{"formula": "V_O near the HfO2/Si(001) interface", "case": "1.1 Å into the amorphous HfO2 from interface 1, the upper (001) face of Si against HfO2, total charge 0, reaction: the O vacancy + H2 → 2 H on its cations", "xc": "r2SCAN+rVV10", "remark": "one path at one site in one model; the bonds that change differ from those named; more than one step, with one saddle converged; not checked against measurements", "energy of the transition state relative to the neutral site alone and H2 in the gas [eV]": 0.85}